DFT results

When the Si(111)/HfGe interface is calculated with r²SCAN, the interfacial energy is 0.68 J/m^2. When the Si(110)/Rh2P interface is calculated with r²SCAN, the interfacial energy is 0.07 J/m^2.